Computed values

Compound & Space group & Case & Theory & Remark & Result \\
\hline
4H-SiC & - & Tc atom occupying a Si lattice site, 4H polytype, charge 0, spin 1/2, on the quasi-cubic site of Si, about C1 symmetry, nucleus: Tc with 4 C at 1.97 to 2.04 Å, part of the defect and with the most spin & PBEsol on HSE06 geometries & transition-metal guests' couplings missed their lab check; the orbital term is left out, and may be large & isotropic ⁹⁹Tc hyperfine coupling a -150 MHz; axial ⁹⁹Tc hyperfine coupling b (A∥ = a + 2b) 93.8 MHz \\
gaseous ethyldimethylamine (NEtMe2) & - & C atom (bonded to 3 H and N; one of 2 alike), in the isolated-molecule limit & CCSD(T) with a fixed core hole on r²SCAN+rVV10 geometries & - & core-level C 1s binding-energy shift (relative to C bonded to 4 H in gaseous CH4) 0.37 eV \\
tetragonal perovskite BaTiO$_{3}$ & - & Pt interstitial & r²SCAN with HSE06 band edges & the perfect host is probably unstable at 0 K; a lower state may be missing; spin-orbit coupling matters here, and is left out; less sure for a partly filled d or f shell; a charge may not be stable; the host's gap is unsure & transition level above valence band (+4/+3) 0.42 eV; transition level below conduction band (+4/+3) 2.89 eV; transition level above valence band (+3/+2) 0.64 eV; transition level below conduction band (+3/+2) 2.67 eV \\
monoclinic ZrO$_{2}$ & P2$_{1}$/c & Ti–Mg defect pair (Ti$_{Zr}$–Mg$_{Zr}$), charge 0, atom: Mg with 7 O at 2.02 to 2.38 Å, part of the defect & r²SCAN ΔSCF & such values missed their lab check, which had only other elements; the frozen core may make Mg's shifts 10 to 20% too large & core-level Mg 2p binding-energy shift (relative to Mg on Zr's site at charge -2) 0.65 eV; initial-state part of the Mg 2p shift (relative to Mg on Zr's site at charge -2) 0.64 eV; final-state (screening) part of the Mg 2p shift (relative to Mg on Zr's site at charge -2) 0.01 eV \\
NbAs & I4$_{1}$md & isolated 0.69 nm thick (100) slab, 4 atomic layers thick, top surface covered by an ordered chlorine overlayer at 2.4 atoms nm⁻², T = 300 K, current ∥ [001] & r2SCAN & not checked against measurements; a slightly lower magnetic state may exist & ballistic conductance per width (Fermi level shifted by -0.2 eV) 0.892 G₀/nm; ballistic conductance per width (Fermi level shifted by -0.1 eV) 1.41 G₀/nm; ballistic conductance per width (Fermi level shifted by +0.1 eV) 1.48 G₀/nm; ballistic conductance per width (Fermi level shifted by +0.2 eV) 1.41 G₀/nm \\
reactant complex (RC) for the ligand-exchange reaction SiH$_{2}$(CH$_{3}$)$_{2}$ + BH$_{3}$ → SiH$_{3}$CH$_{3}$ + BH$_{2}$CH$_{3}$ in the gas phase & - & singlet state & PW6B95-D3(BJ)//ωB97X-D3(BJ) & not checked against measurements & enthalpy at 298 K relative to the separated reactants -67.7 kJ/mol \\
monoclinic HfO$_{2}$ & - & Zr–Nb defect pair (Zr$_{Hf}$–Nb$_{Hf}$), charge state 0, total spin 1/2, approximate point group C1 & r²SCAN on HSE06 geometries & - & net spin on all the Hf atoms 0.04 electrons; net spin on all the Nb atoms 0.75 electrons; net spin on all the O atoms 0.20 electrons; net spin on all the Zr atoms 0.02 electrons \\
Ta$_{2}$Si & I4/mcm & isolated 1.76 nm thick (101) slab, 27 atomic layers thick, terminated on each side by Ta 0.34 Å above the next Si plane before relaxation, current in the [1$\bar{1}$$\bar{1}$] direction at 300 K & PBEsol on rescaled r²SCAN geometries & not checked against measurements & ballistic conductance per width 5.74 G₀/nm; ballistic conductance per cross-sectional area 0.254 ×10¹⁵ S/m²; ratio to the bulk's ballistic conductance per area 0.574; ratio to the bulk's conductivity (at the same constant relaxation time) 0.266 \\
gaseous HfOF & - & name: fluorooxohafnium & binary-encounter-Bethe (BEB) theory on G0W0 levels//ωB97X-D3(BJ) & not checked against measurements & electron-impact ionization rate coefficient (Maxwellian electrons, kT = 2 eV) 4.3e-16 m³/s; electron-impact ionization rate coefficient (Maxwellian electrons, kT = 3 eV) 2.6e-15 m³/s; electron-impact ionization rate coefficient (Maxwellian electrons, kT = 5 eV) 1.3e-14 m³/s; electron-impact ionization rate coefficient (Maxwellian electrons, kT = 10 eV) 5.9e-14 m³/s \\
Ag & Fm$\bar{3}$m & vacancy-mediated W diffusion, substitutional on the Ag site, paired with V_Ag & RPBE on r²SCAN geometries & not checked against measurements & migration barrier (in all three dimensions) 1.12 eV; top of the highest hop in which the guest moves (above the lowest guest-vacancy pair) 1.12 eV; solute-vacancy binding energy (positive if they attract) 0.02 eV \\
a-InGaZnO (In:Ga:Zn = 2:1:2) & - & Zn atom (bonded to 4 O at 1.89 to 2.11 Å), defect-free quenched configuration #5 & r²SCAN with semicore states & such values missed their lab check; a learned potential made the glass & quadrupole coupling C_Q of ⁶⁷Zn 25.1 MHz \\
ferroelectric orthorhombic (Pca2_1) Hf$_{0.5}$Zr$_{0.5}$O$_{2}$(111) sandwiched between short-circuited Pt(111) electrodes & - & 6 cation planes thick, ordered alloy, fcc Pt strained to fit the film, abrupt single-domain model, polarization counted from cubic fluorite, with 1/2 O removed and 1/2 N added for each outermost cation at its top interface, polarized away from the top interface, at the interface that the polarization points toward & r²SCAN+rVV10 & not checked against measurements & distance from the film's outermost cations to the electrode's first plane 2.73 Å; buckling of the electrode's first plane 0.35 Å; Bader charge of the nearer half of the electrode -1.78 e/nm²; mean Bader charge of the film's outermost O -1.22 e; greatest height of the film's O beyond its outermost cations 0.81 Å \\
amorphous In$_{2}$O$_{3}$ & - & O atom (bonded to 3 In; 3.23 Å from the defect) at an O vacancy with one H 2.6 Å away (charge -1; as H on metal; the missing O was bonded to 4 In; the metals nearest to the vacant site are In at 1.8 Å, In at 2.1 Å, In at 2.3 Å, In at 3.0 Å and In at 3.9 Å) & r2SCAN & not checked against measurements; a learned potential made the glass; it may ionize in a larger cell; metals trap two of the electrons, and in HSE06 such forms are almost never as stable as charge +1; without the cell's charged background, about 0.2 eV higher per unit of positive charge; with the core hole its sign may differ & initial-state O 1s binding-energy shift (relative to its element's mean in the defect-free film) -0.69 eV; initial-state O 1s binding-energy shift (relative to the same atom without the defect) -0.05 eV \\
a-InGaZnO (In:Ga:Zn = 5:1:6) & - & O atom (bonded to 2 In and 2 Zn; 2.58 Å from the defect) at interstitial H (charge -1; as H on metal; nearest metals Zn at 1.6 Å, Zn at 1.9 Å, In at 2.0 Å, Zn at 2.2 Å and In at 3.4 Å) & r2SCAN & such values missed their lab check; a learned potential made the glass; usually not the lowest form at this charge & quadrupole coupling C_Q of ¹⁷O 2.24 MHz; field-gradient asymmetry η 0.65 \\
Ru(0001) slab with H adatoms in threefold fcc sites at full monolayer coverage & - & C atom (in C16H40N4Ta, which has no bond to the surface; bonded to 2 H, N and C; one of 6 alike) of reacted Ta(NtBu)(NEt2)3 (turned into C16H40N4Ta (with H from the slab, with no bond to the surface)), coverage = 0.63/nm2 & r²SCAN ΔSCF on r²SCAN+rVV10 geometries & not checked against measurements; other products may be lower & initial-state part of the C 1s shift (relative to C bonded to 2 H, N and C in gaseous Ta(NtBu)(NEt2)3, a mean over 6 such atoms, after adding the adsorbate-free surface's work function) 1.91 eV \\
amorphous In-Ga oxide (In:Ga = 1:2) & - & In atom (bonded to 5 O; 2.54 Å from the defect) at an O vacancy (charge +2; the missing O was bonded to 1 In and 2 Ga; nearest metals Ga at 1.7 Å, Ga at 2.0 Å, In at 2.5 Å, Ga at 3.0 Å and Ga at 3.0 Å) & r2SCAN & not checked against measurements; a learned potential made the glass; without the cell's charged background, about 0.2 eV higher per unit of positive charge; with the core hole its sign may differ & initial-state In 1s binding-energy shift (relative to its element's mean in the defect-free film) 0.55 eV; initial-state In 1s binding-energy shift (relative to the same atom without the defect) 0.27 eV \\
reaction Mo2N(s) + MoBr4(g) → 2 MoBr2(s) + MoN(s) & - & - & r²SCAN+rVV10//rev-vdW-DF2 & this method missed its lab check, putting depositions too far uphill & electronic reaction energy -2.67 eV; reaction free energy with each gas at 1 bar (200 °C) -1.39 eV; reaction free energy with each gas at 1 bar (300 °C) -1.14 eV; reaction free energy with each gas at 1 bar (400 °C) -0.89 eV \\
C diffusion along the coincidence interface of Cu(001) with TiN(001) & - & matched at 13:9 surface cells, rotated by 33.7°, TiN strained by 1.5% and 1.5% & RPBE & the same calculation in r2SCAN missed its lab check; an idealized interface & migration barrier of the interstitial C (along [110]) 1.10 eV; migration barrier of the interstitial C (along [-110]) 1.10 eV \\
Zr-site co-substituted SrZrO$_{3}$ perovskite (1 In + 1 Nb, 8-f.u. cell) & - & most stable of the configurations tested, unstressed P$\bar{1}$ structure & r²SCAN+rVV10 & not checked against measurements & share of O in the valence band edge 0.86; share of In in the valence band edge 0.10; share of Nb in the conduction band edge 0.55; share of Zr in the conduction band edge 0.30; share of O in the conduction band edge 0.12 \\
cleavage of the Si–Si bond in the Si cluster model SiH(SiH$_{3}$)$_{2}$-SiH$_{3}$ by aqueous HF$_{2}$⁻ & - & associative attack at 1 molar etchant, with 4 more water molecules included explicitly & ωB97M-V/SMD//B3LYP-D4 & this method missed its lab check & electronic energy of the reactant complex relative to the separated reactants -23.8 kJ/mol; electronic energy of the first transition state relative to the separated reactants (Si-F forms and 2 H transfers) 20.5 kJ/mol; electronic energy of the intermediate relative to the separated reactants (adduct) 13.5 kJ/mol; electronic energy of the second transition state relative to the separated reactants (Si-Si breaks and 2 H transfers) 75.3 kJ/mol; electronic energy of the product complex relative to the separated reactants -99.8 kJ/mol \\
the product complex of the gas-phase ligand exchange Rh(acac)(cod) + BCl3 → Rh(cod)Cl + BCl2OC(CH3)(CHC(CH3)(O)) & - & singlet; acac: acetylacetonate, cod: 1,5-cyclooctadiene & ωB97X-D3(BJ) & - & entropy at 298 K and 1 bar relative to the separated reactants -178.5 J/(mol K); Rh-Cl distance (additional bond between the two reactants) 2.49 Å; Rh-Cl Mayer bond order (additional bond between the two reactants) 0.41; total Hirshfeld charge on the first reactant's atoms 0.45 e \\
O-deficient site (V_O) with added N close to the a-ZrO$_{2}$/a-Al$_{2}$O$_{3}$ interface & - & 0.1 Å deep in a-Al$_{2}$O$_{3}$, measured from interface 1 & HISS & one site in one model; a metastable level in HSE06; a nearby site is lower; a lower state of another sort isn't counted; includes a wider rearrangement of the stack; an unsure charge correction; the same calculation in HSE06 missed its lab check & transition level above valence band of amorphous ZrO2 (+4/+3) 1.96 eV \\
bare (111)-oriented palladium surface & - & Br atom (bonded to 3 Pd of the surface) of reacted HBr (split into Br (on Pd) and H (on Pd)), coverage = 0.95/nm2 & RPBE ΔSCF on r²SCAN+rVV10 geometries & not checked against measurements; other products may be lower & core-level Br 3d5/2 binding-energy shift (relative to Br bonded to H in gaseous HBr, after adding the adsorbate-free surface's work function) -3.59 eV \\
Na-doped ZnSe (F-43m, 6.25% of Zn sites substituted, 1.4×10²¹ cm⁻³) & - & periodically repeated neutral dopants, lattice constants fixed at the undoped r2SCAN values, no SOC & r2SCAN & the same calculation in HSE06 missed its lab check & rise of the absorption edge 0.500 eV; optical effective mass of the holes 0.864 m_e; unscreened plasma energy 1.48 eV \\
aqueous conversion of [Fe(C4H5O6)(H2O)4]⁺ (octahedral, quintet, ligand bound by 1 alcohol OH and 1 carboxyl O, protonated at alcohol O, carboxyl O and coordinated alcohol O) to [Fe(C4H5O6)(H2O)5]⁺ (octahedral, quintet, ligand bound by 1 carboxyl O, protonated at alcohol O ×2 and carboxyl O) & - & balanced by liquid water; ligand, in any protonation state: L-tartrate & ωB97M-V/SMD//B3LYP-D4 with no outer waters & not checked against measurements & standard Gibbs energy change at 25 °C 5.2 kJ/mol \\
lead-doped 4H-SiC (P6_3mc) with [Pb_C] = 7.6×10²⁰ cm⁻³ (1.56% of that sublattice) & - & periodic neutral impurity centers of 3m symmetry, hexagonal site with a first shell of 4 Si, pristine r2SCAN lattice vectors, non-SOC calculation & TASK on r²SCAN geometries & not checked against measurements & computed band gap of the undoped host 2.955 eV \\
Mo(N(CH$_{3}$)$_{2}$)4/Mo$_{5}$Si$_{3}$(110) (Si-terminated) & - & - & optB88-vdW//rev-vdW-DF2 & the same calculation in rev-vdW-DF2 missed its lab check; some starts fell apart, so it may be short-lived & adsorption energy (negative if bound) -2.58 eV; formation energy (against Mo(s), CH4(g), NH3(g) and H2(g)) 6.25 eV \\
F at the coincidence interface of Ru(0001) with Si-terminated 3C-SiC(111) & - & one solute atom per 0.76 nm², matched at 4:3 surface cells, rotated by 30°, SiC strained by 1.4% and 1.4% & r2SCAN & this method missed its lab check; an idealized interface, with no sites tried inside the SiC & Rice-Wang change in the work of separation per solute atom (negative if embrittling) (solute on the Ru fracture surface) -2.00 eV; change in the work of separation per area (solute on the Ru fracture surface) -0.42 J/m² \\
amorphous InGaZnO$_{4}$ quenched at 3 K/ps & - & O atom (bonded to 2 Ga and 1 Zn at 1.86 to 1.96 Å), defect-free quenched configuration #6 & r²SCAN with semicore states & such values missed their lab check; a learned potential made the glass & quadrupole coupling C_Q of ¹⁷O 5.77 MHz \\
(0001)-oriented wurtzite Al$_{0.67}$Sc$_{0.33}$N between shorted (111)-oriented platinum electrodes & - & 8 cation planes thick, ordered alloy with zigzag chains of the rarer cation, fcc Pt strained to fit the film, abrupt single-domain model, polarized from bottom to top, with one added N atom in the layer of cation plane 3 from the bottom, one per 55 Å², neutral cell & PBEsol on r²SCAN+rVV10 geometries & not checked against measurements & formation energy of the added N (relative to N2 at 0 K, uncorrected) 2.77 eV \\
the aqueous oxidation of the Si-H bond of SiH2(SiH3)-H (a cluster model of silicon) by H2SO5 & - & 3 further explicit waters, etchant at 1 mol/L, its parts already together, one-step oxidation & LC-ωPBE-D3(BJ)/SMD//B3LYP-D4 & this method missed its lab check & Gibbs energy of the reactant complex relative to the separated reactants (25 °C) 30.9 kJ/mol; Gibbs energy of the transition state relative to the separated reactants (Si-O forms, H-O forms, Si-H breaks, O-O breaks and H transfer, 25 °C) 161.7 kJ/mol; Gibbs energy of the product complex relative to the separated reactants (25 °C) -410.1 kJ/mol \\
gas-phase protolysis Pt(CH2CHCH2)2 + CH3C(O)OH → Pt(CH2CHCH2)(CH3C(O)O) + CH3CHCH2 & - & - & r²SCAN-D4//ωB97X-D3(BJ) & the same calculation in ωB97M-V missed its lab check on transition metals' reaction enthalpies & reaction enthalpy at 298 K -10.9 kJ/mol \\